Within LDA, VMoBr6 [R-3] is found to have a net magnetic moment μ of 0.3 μB/atom.
AgCaCoSi2 [I-4m2, no. 119] was studied in PBEsol+DMFT, where its computed bandgap energy equals 0.0 eV.
BaSrCd4O6 [C2/m] was studied in PET-OMat-S (machine-learned potential), where its volume per atom equals 15 Å^3/atom.
Al3CuTi2 [P63/mmc, no. 194] was studied in PET-OMat-S (machine-learned potential), where its volume per atom equals 15 Å^3/atom.
Ca2Ga3LaPdPt2 [Amm2, no. 38] (at 3 GPa) was studied in WC, where its density of electronic states g(E) within roughly 0.2 eV on either side of the Fermi level equals 0.539 states/eV per atom.
Within GGA-PBEsol, Fe [Fm-3m, no. 225] is found to have a mass density of 9.368 g/cc, a mean nearest-neighbor separation of 2.410 angstrom, a unit cell dimension a of 3.408 angstrom and a Fe-site bond length averaged over the 12 nearest neighbours of 2.410 angstrom. Experiment gives it a = 3.59 Å (γ, fcc). Experiment gives Fe (α (bcc), Im-3m) a density of 7.86 g/cm³.
Within GGA-PBEsol, Mg3HgZn4Te8 [P3m1] is found to have an effective mass of electrons of 0.08 mₑ.
AsCdCs2K2P [R-3m, no. 166] (R-3m chemical order, 100% hetero-pairs) was studied in PET-OMAD-S (machine-learned potential), where its polycrystalline transverse sound velocity equals 1.300 km s⁻¹ and its Debye temperature (elastic) equals 126.4 K.
V5Te4 [I4/m] was studied in HSE (remark: doubtful), where its largest atomic spin magnetic moment equals 2.544 Bohr magnetons.
Within MN12-L, NiAs-type MgTe (under uniaxial strain of +1% in the [11-20] direction) is found to have a directionally averaged hole effective mass (harmonic mean) of 0.406 mₑ.
Hf2PtSbTi4 [Pm, no. 6] was studied in HSE, where its computed bandgap energy equals 0.0 eV.
Within r²SCAN, MnPPd5 [P4/mmm, no. 123] is found to have a density of electronic states g(E) within roughly 0.2 eV on either side of the Fermi level of 0.254 states/eV per atom, a spin polarization P close to the Fermi level of 39.30 % and a largest atomic spin magnetic moment of 4.186 Bohr magnetons.
Within GFN1-xTB (tight binding), Mo3NbS2Se6 [P3m1, no. 156] (remark: doubtful: it relaxed to a cell whose proportions differ from the given one's by over 8%) is found to have a density of electronic states g(E) within roughly 0.4 eV on either side of the Fermi level of 0.277 states/eV per atom.
Al2Ga3InN6 [C222, no. 21] (biaxially strained by -3% in the (001) plane, cell otherwise fixed) was studied in SG4, where its computed bandgap energy equals 2.0 eV.
Ga3B5N5As3 [P3m1] was studied in rev-vdW-DF2, where its volume per atom equals 12 Å^3/atom.
CaLaPt2Ni6B2 [P6/mmm] (+2% biaxial strain in the (0001) plane) was studied in MN15-L, where its optical reflectance for 589 nm light equals 55.28 %, its n(589 nm) equals 3.393, its absorption index k at 589 nm equals 3.324, its n(193 nm) equals 1.312 and its absorption index k at 193 nm equals 1.696.